{"compound": "α-aluminum oxide", "space_group": "R-3c", "system": "nearest-neighbor Zr_Al–H_i pair, charge -1, spin 1/2, about C1 symmetry, nucleus: O with 3 Al at 1.81 to 1.90 Å and 1 Zr at 2.11 Å, 2.11 Å from the atom with the most spin", "method": "r²SCAN on HSE06 geometries", "remark": "in a test radical the isotropic part was over 25% off the all-electron value", "isotropic ¹⁷O hyperfine constant A_iso [MHz]": -2.75, "¹⁷O anisotropic hfi parameter (A∥ − a)/2 [MHz]": -5.39}
{"compound": "HfO2", "space_group": "Pca21", "system": "Mg on Hf's site next to interstitial H, charge 0, spin 1/2, about C1 symmetry, nucleus: O with 3 Hf at 2.05 to 2.15 Å, 2.76 Å from the atom with the most spin", "method": "r²SCAN on HSE06 geometries", "remark": "this charge is never the stable one; the electron may be partly the host's own; in a test radical the isotropic part was over 25% off the all-electron value", "isotropic ¹⁷O hyperfine constant A_iso [MHz]": -6.36, "¹⁷O anisotropic hfi parameter (A∥ − a)/2 [MHz]": -4.92}
{"compound": "monoclinic ZrO2", "space_group": "P21/c", "system": "Ge on Zr's site next to interstitial O, charge +1, spin 1/2, about C1 symmetry, nucleus: O with 3 Zr at 2.05 to 2.15 Å, 2.98 Å from the atom with the most spin", "method": "PBEsol on HSE06 geometries", "isotropic ¹⁷O hyperfine constant A_iso [MHz]": -7.05, "¹⁷O anisotropic hfi parameter (A∥ − a)/2 [MHz]": -9.19, "¹⁷O NQCC [MHz]": 1.55, "spin-up minus spin-down electron count in the atom's Voronoi cell [electrons]": 0.058}